Compound & Method & Remark & Thermochemical threshold E_th(0 K) [eV] \\
\hline
gas-phase dissociative ionization e⁻ + Ga(OEt)2 → Ga(OEt)⁺ + OEt + 2 e⁻ & ωB97M-V//ωB97X-D3(BJ) & not checked against measurements; unsure, as CCSD(T) disagrees; a structure keeps a stray imaginary mode & 10.18 \\